Computed values

DFT-r2SCAN run on monoclinic Ba(BrO3)2·H2O in C2/c, #15 finished: self-trapped hole level depth = 2.25 eV, self-trapping energy of the hole polaron = 0.89 eV
DFT-r2SCAN run on Ca3GeO4Cl2 in Pnma finished: self-trapped hole level depth = 3.01 eV, self-trapping energy of the hole polaron = 1.07 eV
DFT-r2SCAN run on orthorhombic disodium sulfate (Na2SO4) in Cmcm, #63 finished: self-trapped hole level depth = 2.81 eV, self-trapping energy of the hole polaron = 1.13 eV
DFT-r2SCAN run on mazorite (tribasic barium phosphate) finished: self-trapped hole level depth = 2.20 eV, self-trapping energy of the hole polaron = 0.87 eV